Simulation summary

TaMoS4 (#160), point defect Va_S× (site 2 of 4), 24-atom cell, from the pure elements; r2SCAN+D3(BJ); E_f 3.06 eV
ScSe (scandium monoselenide) (#194), point defect Va_Se× (site 2 of 2), 32-atom cell, Sc-rich; DFT (r2SCAN); E_f 0.93 eV
Sc2NO (R-3m), neutral Sc vacancy, 28-atom cell, from the pure elements; DFT (r2SCAN); E_f 2.26 eV
Na5Co2S4Br (#107), point defect Va_Co×, 36-atom cell, from the pure elements; MACE-MPA-0 (machine-learned potential); E_f 0.63 eV
Pd2As (Cc), neutral Pd vacancy (next to 4 As and 8 Pd), 36-atom cell, As-rich; DFT (r2SCAN); E_f 0.42 eV
La2Pd4GaAs3 (#115), point defect As_Pd× (site 2 of 3), 30-atom cell, from the pure elements; hybrid DFT (HSE06) (remark: doubtful: it includes the strain energy of another functional's geometry); E_f 1.96 eV
La2Pt4ZnGa3 (P-4m2), neutral Pt vacancy (site 3 of 3), 30-atom cell, from the pure elements; DFT-PBEsol; E_f 2.17 eV
MgRhIn2 (Cmcm), neutral N interstitial, 24-atom cell, from the pure elements; DFT (r2SCAN); E_f 0.74 eV
Ni2InSn (#25), point defect Va_Sn× (site 1 of 3), 24-atom cell, from the pure elements; DFT-PBEsol; E_f 2.75 eV
Ag12Zn3Al (#123), point defect C_i×, 32-atom cell, from the pure elements; r2SCAN-L (remark: doubtful: it includes the strain energy of another functional's geometry); E_f 3.16 eV
Sr4Zn (#139), point defect Zn_i×, 25-atom cell, Zn-rich; DFT-PBEsol; E_f 0.23 eV
WMo7 (#166), point defect Va_Mo× (site 2 of 3), 32-atom cell, Mo-rich; r2SCAN+SOC (remark: doubtful: it includes the strain energy of another functional's geometry); E_f 3.15 eV